1. HfO$_2$ in the tetragonal P42/nmc phase with 3.12% anion-site C substitution and compensating vacancies on 3.12% of the O sites, Hf$_{32}$C$_2$O$_{60}$ supercell, zero stress: r²SCAN (remark: not checked against measurements; the tetragonal cell is distorted, and is tetragonal only on average) mean optical dielectric constant 4.97
2. amorphous Ga-Zn oxide (Ga:Zn = 5:1), Ga atom (bonded to 5 O; to 4 O without the defect; 2.29 Å from the defect) (the lower in shift of 2 such) at interstitial H (charge -1; as a hydroxyl; nearest metals Ga at 2.3 Å, Ga at 2.3 Å, Zn at 3.0 Å, Ga at 3.0 Å and Ga at 3.1 Å): r²SCAN (remark: not checked against measurements; a learned potential made the glass; the structure isn't a minimum in HSE06; metals trap two of the electrons; without the cell's charged background, about 0.2 eV higher per unit of positive charge; with the core hole its sign may differ) initial-state chemical shift of the Ga 1s binding energy from its mean in the defect-free film -0.45 eV, initial-state gallium 1s core-electron binding energy minus that of the same atom without the defect -0.05 eV